Simulation summary

According to DFT (r2SCAN), B19 MoRh (remark: not checked against measurements; the lattice has imaginary phonons at 295 K in one or more functionals) has a ballistic conductance per area (across the (111) plane) of 1.26 ×10¹⁵ S/m² and a ballistic conductance per area (mean over all planes) of 1.18 ×10¹⁵ S/m².
At the DFT (r2SCAN) level, antiperovskite Sc₃PbB (r2SCAN structure) shows a ballistic conductance per area (across the (001) plane) of 0.107 ×10¹⁵ S/m², a ballistic conductance per area (across the (110) plane) of 0.106 ×10¹⁵ S/m² and a ballistic conductance per area (across the (111) plane) of 0.109 ×10¹⁵ S/m².
According to RPBE, epsilon1-Cu₃Ge (space group Pmmn) (with the a axis shorter than b) (remark: not checked against measurements) has a ballistic conductance per area (across the (111) plane) of 0.746 ×10¹⁵ S/m² and a ballistic conductance per area (mean over all planes) of 0.740 ×10¹⁵ S/m².
At the hybrid DFT (HSE06) level, the Li-Sn compound Li₇Sn₂ (space group Cmmm) (r2SCAN structure, axes c < a < b) shows a ballistic conductance per area (across the (001) plane) of 0.197 ×10¹⁵ S/m², a ballistic conductance per area (across the (100) plane) of 0.131 ×10¹⁵ S/m², a ballistic conductance per area (across the (010) plane) of 0.0616 ×10¹⁵ S/m², a ballistic conductance per area (across the (110) plane) of 0.113 ×10¹⁵ S/m², a ballistic conductance per area (across the (101) plane) of 0.192 ×10¹⁵ S/m² and a ballistic conductance per area (across the (011) plane) of 0.191 ×10¹⁵ S/m².
According to r2SCAN+SOC, LiRhIn2 (space group Fm-3m) (r2SCAN structure) has a ballistic conductance per area (across the (001) plane) of 0.793 ×10¹⁵ S/m², a ballistic conductance per area (across the (110) plane) of 0.764 ×10¹⁵ S/m² and a ballistic conductance per area (across the (111) plane) of 0.796 ×10¹⁵ S/m².
At the r2SCAN+SOC level, B2 YAu (space group Pm-3m) (r2SCAN structure) shows a ballistic conductance per area (across the (001) plane) of 0.513 ×10¹⁵ S/m², a ballistic conductance per area (across the (110) plane) of 0.559 ×10¹⁵ S/m² and a ballistic conductance per area (across the (111) plane) of 0.581 ×10¹⁵ S/m².
At the DFT (r2SCAN) level, Pt₅SiSb (space group P4/mmm) (r2SCAN structure) shows a ballistic conductance per area (across the (001) plane) of 0.541 ×10¹⁵ S/m², a ballistic conductance per area (across the (100) plane) of 0.370 ×10¹⁵ S/m², a ballistic conductance per area (across the (110) plane) of 0.407 ×10¹⁵ S/m², a ballistic conductance per area (across the (101) plane) of 0.440 ×10¹⁵ S/m² and a ballistic conductance per area (across the (111) plane) of 0.427 ×10¹⁵ S/m².
At the r2SCAN+SOC level, Ti2Cd (space group I4/mmm) (r2SCAN structure) shows a ballistic conductance per area (across the (001) plane) of 0.253 ×10¹⁵ S/m², a ballistic conductance per area (across the (100) plane) of 0.398 ×10¹⁵ S/m², a ballistic conductance per area (across the (110) plane) of 0.428 ×10¹⁵ S/m², a ballistic conductance per area (across the (101) plane) of 0.396 ×10¹⁵ S/m² and a ballistic conductance per area (across the (111) plane) of 0.428 ×10¹⁵ S/m².
According to r2SCAN+SOC, D022 Al3Ti (space group I4/mmm) (D022 structure) (remark: not checked against measurements) has a ballistic conductance per area (across the (001) plane) of 0.497 ×10¹⁵ S/m², a ballistic conductance per area (across the (100) plane) of 0.551 ×10¹⁵ S/m², a ballistic conductance per area (across the (110) plane) of 0.494 ×10¹⁵ S/m², a ballistic conductance per area (across the (101) plane) of 0.546 ×10¹⁵ S/m², a ballistic conductance per area (across the (111) plane) of 0.504 ×10¹⁵ S/m² and a ballistic conductance per area (mean over all planes) of 0.524 ×10¹⁵ S/m².
According to hybrid DFT (HSE06), the Ir-Sn compound IrSn₂ (space group Fm3̄m) (r2SCAN structure) has a ballistic conductance per area (across the (001) plane) of 0.613 ×10¹⁵ S/m², a ballistic conductance per area (across the (110) plane) of 0.603 ×10¹⁵ S/m² and a ballistic conductance per area (across the (111) plane) of 0.630 ×10¹⁵ S/m².
At the RPBE level, Heusler MgNi₂Sn (remark: not checked against measurements) shows a ballistic conductance per area (across the (001) plane) of 0.877 ×10¹⁵ S/m², a ballistic conductance per area (across the (110) plane) of 0.879 ×10¹⁵ S/m², a ballistic conductance per area (across the (111) plane) of 0.896 ×10¹⁵ S/m² and a ballistic conductance per area (mean over all planes) of 0.882 ×10¹⁵ S/m².
According to hybrid DFT (HSE06), Hf₅Pd₉P₇ (hafnium palladium phosphide) (space group Amm2) (r2SCAN structure, axes a < c < b) has a ballistic conductance per area (across the (001) plane) of 0.142 ×10¹⁵ S/m², a ballistic conductance per area (across the (100) plane) of 0.171 ×10¹⁵ S/m², a ballistic conductance per area (across the (010) plane) of 0.0960 ×10¹⁵ S/m², a ballistic conductance per area (across the (110) plane) of 0.169 ×10¹⁵ S/m², a ballistic conductance per area (across the (101) plane) of 0.177 ×10¹⁵ S/m² and a ballistic conductance per area (across the (011) plane) of 0.141 ×10¹⁵ S/m².
At the DFT (r2SCAN) level, Ti5Si3 (space group P63/mcm) (remark: not checked against measurements) shows a ballistic conductance per area (across the (0001) plane) of 0.397 ×10¹⁵ S/m², a ballistic conductance per area (across the (10-10) plane) of 0.281 ×10¹⁵ S/m², a ballistic conductance per area (across the (11-20) plane) of 0.279 ×10¹⁵ S/m², a ballistic conductance per area (across the (10-11) plane) of 0.375 ×10¹⁵ S/m² and a ballistic conductance per area (mean over all planes) of 0.339 ×10¹⁵ S/m².
At the hybrid DFT (HSE06) level, NaHg (space group Cmcm) (r2SCAN structure, axes c < a < b) shows a ballistic conductance per area (across the (001) plane) of 0.471 ×10¹⁵ S/m², a ballistic conductance per area (across the (100) plane) of 0.441 ×10¹⁵ S/m², a ballistic conductance per area (across the (010) plane) of 0.276 ×10¹⁵ S/m², a ballistic conductance per area (across the (110) plane) of 0.410 ×10¹⁵ S/m², a ballistic conductance per area (across the (101) plane) of 0.485 ×10¹⁵ S/m² and a ballistic conductance per area (across the (011) plane) of 0.444 ×10¹⁵ S/m².
At the hybrid DFT (HSE06) level, Pd3B (space group Pnma) (r2SCAN structure, axes c < a < b) shows a ballistic conductance per area (across the (111) plane) of 0.572 ×10¹⁵ S/m².
At the hybrid DFT (HSE06) level, B33 HfPt (space group Cmcm) (r2SCAN structure, axes a < c < b) (remark: the lattice has imaginary phonons at 295 K in one or more functionals) shows a ballistic conductance per area (across the (001) plane) of 0.351 ×10¹⁵ S/m², a ballistic conductance per area (across the (100) plane) of 0.494 ×10¹⁵ S/m², a ballistic conductance per area (across the (010) plane) of 0.379 ×10¹⁵ S/m², a ballistic conductance per area (across the (110) plane) of 0.487 ×10¹⁵ S/m², a ballistic conductance per area (across the (101) plane) of 0.479 ×10¹⁵ S/m² and a ballistic conductance per area (across the (011) plane) of 0.364 ×10¹⁵ S/m².
At the DFT (r2SCAN) level, LiGe (space group I41/amd) (r2SCAN structure) shows a ballistic conductance per area (across the (001) plane) of 0.367 ×10¹⁵ S/m², a ballistic conductance per area (across the (100) plane) of 0.419 ×10¹⁵ S/m², a ballistic conductance per area (across the (110) plane) of 0.434 ×10¹⁵ S/m², a ballistic conductance per area (across the (101) plane) of 0.418 ×10¹⁵ S/m² and a ballistic conductance per area (across the (111) plane) of 0.433 ×10¹⁵ S/m².
At the DFT (r2SCAN) level, the Sr-Rh compound Sr₂Rh (space group Fm3̄m) (r2SCAN structure) (remark: the lattice has imaginary phonons at 295 K in one or more functionals) shows a ballistic conductance per area (across the (001) plane) of 0.413 ×10¹⁵ S/m², a ballistic conductance per area (across the (110) plane) of 0.449 ×10¹⁵ S/m² and a ballistic conductance per area (across the (111) plane) of 0.470 ×10¹⁵ S/m².
At the DFT (r2SCAN) level, CaNi2Ge2 (space group I4/mmm) (r2SCAN structure) shows a ballistic conductance per area (across the (001) plane) of 0.632 ×10¹⁵ S/m², a ballistic conductance per area (across the (100) plane) of 0.799 ×10¹⁵ S/m², a ballistic conductance per area (across the (110) plane) of 0.775 ×10¹⁵ S/m², a ballistic conductance per area (across the (101) plane) of 0.801 ×10¹⁵ S/m² and a ballistic conductance per area (across the (111) plane) of 0.786 ×10¹⁵ S/m².
At the LAK level, La3Os (space group Pnma) (r2SCAN structure, axes c < a < b) shows a ballistic conductance per area (across the (111) plane) of 0.209 ×10¹⁵ S/m².
According to DFT-PBEsol, SrZn₂Ge₂ (strontium zinc germanide) (space group I4/mmm) (r2SCAN structure) has a ballistic conductance per area (across the (001) plane) of 0.262 ×10¹⁵ S/m², a ballistic conductance per area (across the (100) plane) of 0.324 ×10¹⁵ S/m², a ballistic conductance per area (across the (110) plane) of 0.317 ×10¹⁵ S/m², a ballistic conductance per area (across the (101) plane) of 0.320 ×10¹⁵ S/m² and a ballistic conductance per area (across the (111) plane) of 0.315 ×10¹⁵ S/m².
At the RPBE level, Ti₃B₄ (titanium boride) (space group Immm) (remark: not checked against measurements) shows a ballistic conductance per area (across the (001) plane) of 0.404 ×10¹⁵ S/m², a ballistic conductance per area (across the (100) plane) of 0.712 ×10¹⁵ S/m², a ballistic conductance per area (across the (010) plane) of 0.417 ×10¹⁵ S/m², a ballistic conductance per area (across the (110) plane) of 0.611 ×10¹⁵ S/m², a ballistic conductance per area (across the (101) plane) of 0.702 ×10¹⁵ S/m² and a ballistic conductance per area (across the (011) plane) of 0.420 ×10¹⁵ S/m².
At the DFT-PBEsol level, Fe2P-type Pt₂Ge (r2SCAN structure) shows a ballistic conductance per area (across the (0001) plane) of 0.464 ×10¹⁵ S/m², a ballistic conductance per area (across the (10-10) plane) of 0.306 ×10¹⁵ S/m², a ballistic conductance per area (across the (11-20) plane) of 0.315 ×10¹⁵ S/m² and a ballistic conductance per area (across the (10-11) plane) of 0.421 ×10¹⁵ S/m².
According to DFT (r2SCAN), ZrNiH (zirconium nickel hydride) (space group Cmcm) (r2SCAN structure, axes a < c < b) has a ballistic conductance per area (across the (111) plane) of 0.836 ×10¹⁵ S/m².